Calculated properties

crystal & space group & system & functional & remark & result \\
\hline
diamond (carbon) & - & Si–C complex ($\mathrm{Si_{C}}$–$\mathrm{C_{i}}$), charge +1, spin 1/2, about Cs symmetry, nucleus: C with 3 C at 1.40 to 1.49 Å and 1 Si at 1.78 Å, 2.12 Å from the atom with the most spin & HSE & - & carbon-13 contact hyperfine coupling 95.8 MHz; anisotropic ¹³C HFC A$_{aniso}$ (A∥ = A$_{iso}$ + 2A_aniso) 11.6 MHz; spin density integrated over the atom's Voronoi cell 0.094 electrons; s-projected spin magnetization within the atom's PAW sphere 0.014 electrons; local p-channel spin population (PAW-sphere projection) 0.060 electrons \\
amorphous SiO2 with 1.4 free OH per nm² & - & ligand transfer O* + TaF5 → O-TaF4* + F*, which hands F to a top Si atom (originally bonded to 4 O), 1.45 nm² cell & r2SCAN+rVV10 & not checked against measurements; a higher saddle may lie on the way; a lower path may exist; one patch of a glass that a learned potential made; the barrier may be largely the molecule's release from another site; the site is in a strained three-membered ring; the surface is metastable, as it has a lower form & energy barrier from the adsorbed state 1.10 eV; saddle-point energy relative to the separated reactants -0.27 eV; maximum energy climb along the reaction path, from any state to a later one 1.10 eV \\
α-Al2O3 & R-3c & Ga on Al's site next to N on O's site, charge 0, spin 1/2, about C1 symmetry & r2SCAN on HSE06 geometries & - & total aluminum spin population 0.03 electrons; total gallium spin population 0.00 electrons; total nitrogen spin population 0.80 electrons; total oxygen spin population 0.18 electrons \\
bare SnO$_{2}$(110) in the rutile structure & - & ordered monolayer of the alcohol C4H10O (R-OH → RO* + H*, R = butyl, H* on a surface anion), 3.11 × 10¹⁴ molecules/cm², 2 per cell & BEEF-vdW on rev-vdW-DF2 geometries & this kind of calculation missed its lab check; sensitive to the slab's thickness; such changes were mostly too negative & work function change upon coating (vacuum level shift, no band bending) -1.21 eV \\
HfZrO4 & Pc & Sr on Hf's site next to Sr on Hf's site, polar orthorhombic phase, Hf and Zr in alternate (001) planes, charge -2 & r²SCAN & - & net Bader charge of one oxygen atom located 1.5 Å from the centre of the defect -0.72 e; net Bader charge of one oxygen atom located 2.0 Å from the centre of the defect -1.32 e; net Bader charge of one oxygen atom located 2.3 Å from the centre of the defect -1.32 e; net Bader charge of one oxygen atom located 2.7 Å from the centre of the defect -0.78 e; net Bader charge of one oxygen atom located 2.8 Å from the centre of the defect -1.33 e; net Bader charge of one oxygen atom located 2.9 Å from the centre of the defect -1.34 e \\
a-Al$_{2}$O$_{3}$/a-InGa$_{3}$Zn$_{2}$O$_{8}$ stack & - & In atom (bonded to 7 O at 2.19 to 2.47 Å; bonded to the added O; 5.4 Å into the amorphous InGa3Zn2O8 from the other interface) at interstitial O (charge -2; 6.5 Å into the amorphous InGa3Zn2O8 from the interface) in a stack & HSE06 ΔSCF & atoms' shifts narrowly missed their lab check; one small model of the interface; includes a wider rearrangement of the stack; atoms move off their sites & In 3d core-level shift relative to the same atom in the defect-free structure -0.46 eV \\
an extra Ir atom in amorphous silicon oxycarbide with 9% C and no H & - & Fermi level at mid-gap & r²SCAN & not checked against measurements; the glass is a bond-switching model & ground-state charge state 0.00 e \\
gaseous As(OH)(OiPr)2 & - & name: hydroxydiisopropoxyarsine & ωB97M-V//ωB97X-D3(BJ) & - & cation relaxation energy (E$_{relaxed}$ − E$_{neutral}$ geometry) -0.74 eV \\
CH$_{3}$OH(a) → CH$_{3}$(a) + OH(a) on Mo(110) precovered with 7.1 × 10¹⁴ CO/cm² & - & cell cross-section 1.12 nm^2 & r2SCAN+rVV10//rev-vdW-DF2 & the same calculation in rev-vdW-DF2 missed its lab check on clean surfaces' barriers; a lower path, on which other bonds change too, may exist; any barrier to entering the layer is left out & transition-state level on the energy profile, with the gas-phase reactant as zero -0.09 eV \\
theta-tantalum(III) nitride & - & vacancy-mediated Pt diffusion on the Ta sublattice, path: the lowest for long-range travel within one plane & RPBE & not checked against measurements & lowest principal value of the elastic dipole difference, saddle point minus orientation-averaged ground state (positive = expansive) 1.0 eV; intermediate principal value of the saddle-point elastic dipole tensor relative to the orientation-averaged ground state (positive = expansive) 2.8 eV; max. principal value of the migration dipole tensor, transition state minus orientational average of the ground state (> 0 for expansion) 14.2 eV \\
Si(100)-(2×1) with every dimer capped by one NH$_{2}$ and one H, the NH$_{2}$ groups aligned on one side of the row & - & Al atom (bonded to 3 C, and to N of the surface) of intact adsorbed AlMe3, adsorbate coverage of 0.85 per nm² & r2SCAN ΔSCF on r2SCAN+rVV10 geometries & its lab check passed, but had no case like this; its calibration, in a metal, may not carry over & E$_{B}$(Al 2p3/2) (adsorbate-free surface E$_{vac}$ = 0, calibrated to one experimental line) 76.23 eV \\
AlN (wurtzite, overall cation-site occupancy: Mg 12.5%, Hf 12.5%, dopants in full columns along c) & - & stress-free Al$_{36}$Mg$_{6}$Hf$_{6}$N$_{48}$ supercell, lowest-barrier unconstrained polarization reversal pathway found in 48 f.u. & LDA & not checked against measurements & transition-state energy for polarization switching, relative to the initial polar state 73.5 meV per formula unit \\
indium gallium zinc oxide & - & O primary knock-on atom (PKA), layered, Ga/Zn-ordered structure, axes b < a < c, bonded to 3 In and 1 Zn, 182-atom cell at 0 K, kicked along [0.04 1 0.49], 31° from pointing at a bonded neighbour, on a line that passes 1.1 Å from the O atom 2.6 Å ahead, one trajectory after a recoil of 20.6 eV & r²SCAN & not checked against measurements & stored energy E$_{stored}$ of the displacement damage after structural relaxation 5.98 eV \\
In_3 cluster on the hydroxylated ($\bar{1}$11) surface of monoclinic HfO$_{2}$ with 2.3 nm⁻² terminal OH and 2.3 nm⁻² bridging OH & - & unreacted with the surface & rev-vdW-DF2 & the same calculation in r2SCAN+rVV10 missed its lab check & E(heaped or upright) − E(flat-lying) 0.23 eV \\
clean Ru(0001) & - & band of the C-H stretch of CH3 bonded to N (the lower in wavenumber of 2 such; 2 modes per cell) at the reacting site before the step NMe2* → NMe* + CH3* (earlier: NMe2 is adsorbed alone), supercell cross-section 1.0 nm² & r2SCAN+rVV10 & such values missed their lab check in r2SCAN+rVV10 & lowest harmonic frequency in the band 2775 cm⁻¹; highest harmonic normal-mode frequency within the band 2808 cm⁻¹ \\
Ge & Fd-3m & Zn on Ge's site at the perfect screw dislocation, Burgers vector 1/2⟨110⟩, line along ⟨110⟩, core structure: glide set, reconstructed with a double period, one defect per 16.1 Å of line & HSE06 on r2SCAN geometries & the same calculation in r2SCAN missed its lab check in Si; an electronic state is unsure & E$_{b}$ to the dislocation (E$_{b}$ > 0 attractive), E$_{F}$ − E$_{VBM}$ = 0.17 eV 0.58 eV; E$_{b}$ to the dislocation (E$_{b}$ > 0 attractive), E$_{F}$ − E$_{VBM}$ = 0.42 eV 0.40 eV \\
SiC & F-43m & in compression along [100], other stresses relaxed & r²SCAN & - & relative volume change at 12% compressive strain -5.2 %; relative volume change at 14% compressive strain -6.0 %; relative volume change at 16% compressive strain -6.9 %; relative volume change at 18% compressive strain -7.8 %; relative volume change at 20% compressive strain -8.8 %; relative volume change at 22% compressive strain -9.8 % \\
O vacancy near the interface of an amorphous SiO$_{2}$ layer on a MoS$_{2}$ monolayer & - & distance to interface 2 = 6.5 Å, in a-SiO$_{2}$, Si coordination number 2 & r2SCAN+rVV10 & one site in one model; a nearby site is lower; a lower state of another sort isn't counted; includes a wider rearrangement of the stack; not converged with the cell's size; the same calculation in HSE06 missed its lab check & effective correlation energy U_eff at charge state +1 -2.79 eV \\
Si2N2O & Cmc21 & B on Si's site next to B on Si's site, charge -1, spin 1/2, about C1 symmetry, nucleus: Si with 1 O at 1.62 Å and 3 N at 1.71 to 1.79 Å, 1.79 Å from the atom with the most spin & HSE & the isotropic part lacks core polarization & smallest-magnitude principal value of the ²⁹Si hyperfine tensor 32.2 MHz; ²⁹Si principal hyperfine coupling constant (intermediate in magnitude) 33.5 MHz; largest-magnitude principal component of A(²⁹Si) 34.2 MHz \\
thermally activated atomic layer deposition of Rh on rhodium (211) from Rh(hexafluoroacetylacetonato)(CO)$_{2}$, O$_{2}$ and H$_{2}$ dosed in that order & - & doses: 10 Pa for 2 s then 100 Pa for 10 s then 100 Pa for 10 s, with 5 s purges, hfac: hexafluoroacetylacetonate & a mean-field microkinetic model on optB88-vdW//rev-vdW-DF2 (worse than guessing on published processes) & this model missed its lab check; every site acts as a step edge in the model; the precursor already loosens a ligand as it lands; the model has no sink for the precursor's carbon, so any that stays limits growth; no sign that the precursor is stable; saturation is unsure, as dense layers rebuild the surface; the window has gaps & highest temperature of the ALD window, scanned from 50 to 400 °C 400 °C \\
gas-phase reaction Mo(N(CH3)2)4 + Si(NH2)4 → Mo(N(CH3)2)3(NH2) + Si(NH2)3(N(CH3)2) & - & second reactant: a molecular model of an amino group; surface modeled: silicon nitride & ωB97X-D3(BJ) & - & newly formed Mo–N bond distance in product 1 1.95 Å; Mayer bond order of the new Mo-N bond in the first product 1.08; first product's Hirshfeld charge on molybdenum 0.65 e; new Si–N bond length in the second product 1.72 Å; MBO of the newly formed Si–N bond in product 2 1.11; Si Hirshfeld charge (product 2) 0.47 e \\
amorphous GaZnO_x (Ga/Zn = 5/1) & - & O atom (bonded to 2 Ga and 1 Zn; 3.86 Å from the defect) at interstitial H (charge -1; as H on metal; nearest metals Zn at 1.6 Å, Ga at 1.7 Å, Ga at 3.0 Å, Ga at 3.1 Å and Ga at 3.6 Å) & HSE06 on r2SCAN geometries & such values missed their lab check; a learned potential made the glass; usually not the lowest form at this charge & ¹⁷O QCC (C_Q) 4.11 MHz \\
diffusion of the pair of substitutional As and a vacancy on Si sites along the (211) twin boundary in C11b WSi2 & - & - & RPBE & not checked against measurements & segregation energy relative to the same defect in bulk WSi$_{2}$ (negative = favourable) -0.76 eV \\
gas-phase dissociative ionization e⁻ + NbCl5(OMe2) → NbCl5 + Me2O⁺ + 2 e⁻ & - & - & ωB97M-V//ωB97X-D3(BJ) & not checked against measurements & thermochemical threshold at 0 K 10.53 eV \\
amorphous InZnO_x (In/Zn = 1/1) & - & O atom (bonded to 2 In and 2 Zn; 3.86 Å from the defect) at interstitial H (charge +1; as a hydroxyl; nearest metals In at 2.6 Å, In at 2.7 Å, In at 2.7 Å, In at 2.8 Å and In at 2.9 Å) & r²SCAN & such values missed their lab check; a learned potential made the glass & ¹⁷O QCC (C_Q) -1.43 MHz; asymmetry η$_{Q}$ of the quadrupole coupling tensor 0.71 \\
protolytic elimination of CH$_{3}$CHCH$_{2}$ from Rh(CH$_{2}$CHCH$_{2}$)(CO)$_{2}$ + HBr to form RhBr(CO)$_{2}$ in the gas phase & - & - & PW6B95-D3(BJ)//ωB97X-D3(BJ) & the same calculation in ωB97M-V missed its lab check on activation energies & singlet TS enthalpy relative to isolated reactants (T = 298 K) 45.3 kJ mol⁻¹ \\
reaction Zr(CH3O)(MeCp)2(CH3)* → Zr(MeCp)2(CH3)* + CH3O* on Si-terminated ZrSi2(021) (axes c < a < b) & - & - & rev-vdW-DF2 & this method missed its lab check; an earlier saddle may be higher; only an estimate, as no saddle converged & activation energy from the adsorbed reactant 0.86 eV; transition-state level on the energy profile, with the gas-phase reactant as zero -0.56 eV \\
Ca/Hf co-substituted wurtzite AlN with cation-site fractions of 16.7% Ca and 16.7% Hf & - & (0001) film, in-plane biaxial strain -2%, a single quasi-random Al$_{32}$Ca$_{8}$Hf$_{8}$N$_{48}$ configuration, best (lowest) unconstrained path found for reversing P in 48 f.u. & HSE06 on r2SCAN+rVV10 geometries & not checked against measurements & transition-state energy for polarization switching, relative to the initial polar state 34.8 meV per formula unit \\
amorphous 1:3:6 indium-gallium-zinc oxide & - & O atom (bonded to 1 Ga and 2 Zn; 2.46 Å from the defect) at an O vacancy holding one H (charge -1; as H on metal; the missing O was bonded to 1 In, 1 Ga and 2 Zn; nearest metals Zn at 1.5 Å, Ga at 1.7 Å, Zn at 2.0 Å, In at 2.6 Å and Ga at 3.5 Å) & r²SCAN & such values missed their lab check; a learned potential made the glass; metals trap two of the electrons, and in HSE06 such forms are almost never as stable as charge +1 & ¹⁷O QCC (C_Q) 6.05 MHz; asymmetry η$_{Q}$ of the quadrupole coupling tensor 0.34 \\
one added water molecule (whole or as two hydroxyls) in amorphous Ga-Zn oxide (Ga:Zn = 1:2) & - & - & DD-PBE0 & a learned potential made the glass; not checked against measurements, and a related check on crystals missed & σ over void-adjacent sites of E(2 OH) − E(molecule) 0.25 eV \\
F at the (114)[1$\bar{1}$0] Σ9 STGB of bcc W & - & interstitial, 2.35 solute atoms/nm² & r²SCAN & - & min. F-W interatomic distance, d$_{min}$ 2.15 Å; Bader-analysis charge state of the fluorine solute (negative = electrons gained) -0.82 e; grain boundary expansion relative to the clean boundary, measured along the boundary normal 0.11 Å \\
cuprite red copper oxide & - & Cl–Na complex (ClO–NaCu), charge-state-specific ground-state geometry & DD-r2SCAN & not checked against measurements & relaxation volume for q = +1, E$_{F}$ at the VBM 25.8 Å³; V$_{rel}$ (q = +1, E$_{F}$ = CBM) 29.1 Å³; (dE_f/dε_∥)_min over orientations, (001) biaxial strain, tension positive, q = +1, E$_{F}$ = E$_{VBM}$ -53 meV/%; biaxial strain coefficient of the defect formation energy ((001) plane, tensile positive), highest value over all orientations, charge state +1, Fermi energy at the valence-band edge -47 meV/%; strain derivative of the defect formation energy for uniaxial stress along [110] (tensile strain positive), charge state +1, E$_{F}$ at the VBM, minimum over defect orientations -23 meV/%; formation energy change per unit tensile strain under [110] uniaxial stress, highest value over orientations, q = +1, E$_{F}$ at the valence band maximum -7 meV/% \\